Computed values

compound	symmetry	functional	mean density of states in a window of roughly ±0.4 eV centred on E_F [states/eV per atom]
Al2CoPt	No. 123	BLYP	0.478